DFT results

[PET-OMat-S (machine-learned potential)] intermetallic W2Ru3PtNi2 (Fmmm): shear sound speed (polycrystalline) = 2.986 km/s, ΘD (elastic) = 413.6 K
[WC] BaHBrCl (Pm), -1% biaxial strain in the (001) plane: volume per atom = 25.3 Å3/atom
[HSE] SnSi11 (tin silicide) (P-4m2), on the lattice of GeSi11: calculated band gap = 0.77 eV
[DFT-LDA] Ti3Se2S4 (C2/m), at 4 GPa: calculated band gap = 0.00 eV
[r2SCAN+D3(BJ)] 3R-GaSe, -1% uniaxial strain along [1-100]: strain energy = 0.736 meV per atom, uniaxial stress (tension positive) = -0.963 GPa
[r2SCAN+rVV10] CoPO4 (C2/m): volume per atom = 9.3 Å3/atom
[GLLB-SC] Zn4Ca2S2TeSe3 (C2): electron effective mass m* = 0.20 m_0
[optB88-vdW] Sr2MnPbTe4 (P2/m): maximum site-projected spin moment = 4.325 Bohr magnetons
[rVV10] CdHg3O4 (cadmium mercury oxide) (Pm): orientationally averaged effective hole mass (harmonic average) = 1.290 m_0, highest Γ-point phonon frequency of the simulation cell = 525.6 1/cm
[r²SCAN] intermetallic TaRuNiCu (Pmmm), -2.4% biaxial strain in the (001) plane, other dimensions held: average nearest-neighbor distance ⟨dNN⟩ = 2.517 Å, smallest first-neighbour distance of copper = 2.517 Å, longest Cu–neighbour distance in the first coordination sphere = 2.714 Å
[GGA-PBEsol] Na3BiS4 (sodium bismuth sulfide) (I-42m): bulk modulus B0 = 22 GPa
[DFT-LDA] BeMgZn2S4 (beryllium magnesium zinc sulfide) (P-42m): bulk modulus B0 = 82 GPa
[HSE] Mn2N (manganese nitride) (P63/mmc): elastic stiffness constant C33 = 743.5 GPa, elastic stiffness constant C44 = 201.9 GPa, Voigt-Reuss-Hill Poisson ratio ν_VRH = 0.222, longitudinal acoustic velocity (polycrystalline average) = 8.662 km/s, shear sound speed (polycrystalline) = 5.176 km/s, ΘD (elastic) = 836.5 K
[PET-OMat-S (machine-learned potential)] MnPd2In (Fm-3m): lowest optical phonon frequency at Γ (imaginary shown as negative) = 103.3 1/cm
[LAK] Zn2SiO4 (I-42m), +1% uniaxial strain along [001]: calculated min. direct gap = 3.947 eV; vs observed: unstrained Zn2SiO4 (willemite, R-3): band gap = 5.4 eV
[r²SCAN] Li3TaTe4 (P-43m): lowest optical phonon frequency at Γ (imaginary shown as negative) = 35.13 1/cm, lattice thermal conductivity at room temperature, averaged over x, y and z = 1.181 W/m-K, average lattice thermal conductivity of the isotopically pure crystal at room temperature = 1.194 W/m-K